monoclinic Ca4Cu2S5O in C2/m by SOGGA => average DOS within approximately ±0.4 eV of the Fermi level 0.111 states/eV per atom
tetragonal Pd9CoSn2 in P4/mmm by SevenNet-0 (machine-learned potential) => K0 162 GPa